Simulation summary

ωB97M-V/SMD//B3LYP-D4 run on the fourth transition state in the aqueous cleavage of the Si-O bond of SiF3-OSi(OH)3 (a cluster model of SiO2) by H3PO4, 3 further explicit waters, etchant at 1 mol/L, associative path; at this point: H transfer finished: Si-O Wiberg bond order (bond to the leaving group) = 0.34, intrinsic atomic orbital charge on the central Si = 1.97 e, intrinsic atomic orbital charge on the leaving O = -0.81 e
transition-state theory on optB88-vdW//r2SCAN+rVV10 run on clean Cu(111), reaction [C6H6N]* + HfCp2Cl2 → Cl* + [C6H6N]Hf(C5H5)2Cl (HfCp2Cl2 = dichlorobis(cyclopentadienyl)hafnium) at a full inhibitor layer of aniline (bound by aniline → C6H6N* + ½ H2; 5.4 per nm²), supercell area 1.48 nm², p_gas = 10 Pa (remark: not checked against measurements; a surface atom is drawn up, over an unknown barrier; with estimated vibrations) finished: Arrhenius activation energy of desorption of the gaseous product (250 °C) = 1.35 eV, log10 of the rate constant of desorption of the gaseous product in s⁻¹ (250 °C) = 5.7
rev-vdW-DF2 run on bare rutile TiO2(110), ordered monolayer of the thiol C12H26S (R-SH → RS* + H*, R = dodecyl, H* on a surface anion), areal density 3.49 nm⁻², 2-molecule supercell (remark: sensitive to the slab's thickness; protons moved, so the layer isn't quite the equation's product) finished: number of gauche bonds in the tails = 0 per cell, mean number of bonds to the surface = 1 per molecule, mean bond length from the molecule's S to the surface's Ti = 2.62 Å
r2SCAN+rVV10 run on SiMe3Cl adsorbed on chlorinated monoclinic HfO2(-111), with 2.3 terminal Cl and 6.9 bridging Cl per nm², intact molecule, surface coverage 0.76 nm^-2 finished: net Bader charge on the adsorbate = 0.01 e, vacuum level shift on adsorption = -0.41 eV
B2GP-PLYP-D3(BJ)//ωB97X-D3(BJ) run on gas-phase dissociative electron attachment e⁻ + RuCpEt → RuCp⁻ + C2H5 (remark: not checked against measurements; a ground state's spin is unsure) finished: thermochemical threshold energy at 0 K = 2.81 eV
PBE0-D3(BJ)/SMD//B3LYP-D4 run on breaking of the Si-O bond in a cluster model of SiO₂, Si(OSiH₃)(OH)₂-OSiH₃, by aqueous H₂O₂ along a pathway that preserves the latter's O-O bond, 1 M etchant, 3 more waters treated explicitly, associative channel (remark: this method missed its lab check; the change with temperature is unreliable) finished: log10 of the Eyring rate per bond in s⁻¹ (80 °C, 1 mol/L of etchant) = -1.6
hybrid DFT (HSE06) run on amorphous In-Ga-Zn-O (In:Ga:Zn = 5:1:6), O vacancy (charge +1; the missing O was bonded to 2 In and 2 Zn; nearest metals In at 2.0 Å, Zn at 2.1 Å, In at 2.2 Å, Zn at 2.6 Å and Ga at 3.6 Å) (remark: not checked against measurements; a learned potential made the glass) finished: energy relative to the mean of the two neighbouring charge states (positive if this form is never stable) = 0.48 eV
r2SCAN + T-matrix and Boltzmann transport run on c-boron arsenide, magnesium interstitial, charge state +2, free-carrier scattering neglected, defect concentration 1 × 10²⁰ cm⁻³ (remark: this method missed its lab check on dopants that give free carriers) finished: reduction of the lattice thermal conductivity at 300 K = 88 %, added thermal resistivity at 300 K = 5.2 m K/kW
DFT-PBEsol run on Pca2₁ HfO₂ with Si on 3.12% and Ti on 3.12% of the cation sites, no applied stress, one SQS realization with cell contents Hf₃₀SiTiO₆₄ (remark: not checked against measurements) finished: computed band gap (counting any defect levels) = 2.95 eV
r2SCAN + Boltzmann transport with a constant relaxation time run on Sc₃Cu₄Si₄ (Immm, No. 71), structure optimized with r2SCAN, axes chosen so that c > b > a (remark: this method missed its lab check on Hall coefficients for a constant mean free path; a component's sign depends on the scattering that is assumed; so anisotropic that a polycrystal's value can lie far from the mean) finished: ordinary weak-field Hall coefficient at 295 K (negative if electron-like) (field along a) = 4.00 ×10⁻¹⁰ m³/C, ordinary weak-field Hall coefficient at 295 K (negative if electron-like) (field along b) = -2.43 ×10⁻¹⁰ m³/C, ordinary weak-field Hall coefficient at 295 K (negative if electron-like) (field along c) = 10.4 ×10⁻¹⁰ m³/C, ordinary weak-field Hall coefficient at 295 K (negative if electron-like) (averaged over directions) = 3.98 ×10⁻¹⁰ m³/C
r2SCAN+rVV10 run on isolated slab with 8 metal-atom layers built from bulk ferroelectric Pca21 ZrO₂ in the (101) orientation, c-axis polarization, NH-for-O substitution on both sides of the slab (1 per side, cell area 37 Å²) (remark: not checked against measurements; it may have no barrier to the lower form; only metastable) finished: change from the bulk in the spacing between cation layers 1 and 2 (counted from the polarization's positive face) = -24.5 %, change from the bulk in the spacing between cation layers 2 and 3 (counted from the polarization's positive face) = 11.5 %, change from the bulk in the spacing between cation layers 3 and 4 (counted from the polarization's positive face) = -4.1 %, change from the bulk in the spacing between cation layers 4 and 5 (counted from the polarization's positive face) = 1.5 %, change from the bulk in the spacing between cation layers 5 and 6 (counted from the polarization's positive face) = 1.6 %, change from the bulk in the spacing between cation layers 6 and 7 (counted from the polarization's positive face) = 6.1 %
transition-state theory on ωB97M-V//r2SCAN+rVV10 run on α-cristobalite SiO₂(101) terminated by 4.9 non-geminal single silanol groups per nm², reaction O-AlMeCl* + H2O → O-AlCl(OH)* + CH4 (co-reactant's ligand exchange; following O-H* + AlMe2Cl → O-AlMeCl* + CH4; the grafted Al is bonded to one O and one OH of the surface), 1.63 nm² surface cell (remark: r2SCAN+rVV10 missed its lab check on barriers) finished: log10 of the rate of crossing the barrier in s⁻¹ (from the gas at 1 Torr, per free site, 200 °C) = -1.5, log10 of the rate of crossing the barrier in s⁻¹ (from the gas at 1 Torr, per free site, 300 °C) = -1.1, log10 of the rate of crossing the barrier in s⁻¹ (from the gas at 1 Torr, per free site, 400 °C) = -0.8, log10 of the rate constant of crossing the barrier in s⁻¹ (from the adsorbed state, 100 °C) = -4.5, log10 of the rate constant of crossing the barrier in s⁻¹ (from the adsorbed state, 200 °C) = -1.0, log10 of the rate constant of crossing the barrier in s⁻¹ (from the adsorbed state, 300 °C) = 1.2
HSE06 on r2SCAN geometries run on amorphous In-Ga-Zn-O (In:Ga:Zn = 2:1:3), Ga atom (bonded to 4 O; 3.52 Å from the defect) at an O vacancy holding two H (charge +2; as one H on metal and a hydroxyl; the missing O was bonded to 1 In and 2 Zn; nearest metals Zn at 1.9 Å, In at 2.2 Å, Zn at 2.4 Å, In at 3.1 Å and Zn at 3.6 Å) (remark: such values missed their lab check; a learned potential made the glass) finished: quadrupole coupling C_Q of ⁷¹Ga = 12.9 MHz
r2SCAN ΔSCF on HSE06 geometries run on SiO₂/GaN (polar faces), Ga atom (bonded to 3 N at 1.98 to 2.01 Å; 0.0 Å from the defect's centre; 0.6 Å into the GaN from the interface at the Ga face (0001) of GaN) at a Ga dangling bond (backed by three N) (charge 0; spin moment 1 μB; 0.6 Å into the GaN from the interface at the Ga face (0001) of GaN) in a stack (remark: atoms' shifts narrowly missed their lab check; one small model of the interface; the mean of any spin-split line) finished: core-level Ga 2p binding-energy shift (relative to the same atom without the defect) = 0.09 eV
a collision-limit estimate on ωB97M-V//PBE0-D3(BJ) with Lindemann falloff run on gas-phase reaction BHI2 → BHI + I (remark: not checked against measurements) finished: log10 of an upper bound on the rate constant in s⁻¹ (300 °C, in 100 Pa of N2) = -18.4
PBEsol ΔSCF on r2SCAN+rVV10 geometries run on clean NiSi(010) (Pnma setting, b the shortest axis), surface Ni atom (bonded to 4 Si, and to Cl of the adsorbate; 0.3 Å above the adsorbate-free surface's top heavy atom) beside intact adsorbed HfCl4, surface coverage 0.89 nm⁻² (remark: its lab check passed, but had no case like this; the thin slab distorts; the surface is metastable, as it has a lower form; its calibration, in a metal, may not carry over) finished: core-level Ni 2p3/2 binding energy (from the Fermi level, calibrated to one measured line) = 852.87 eV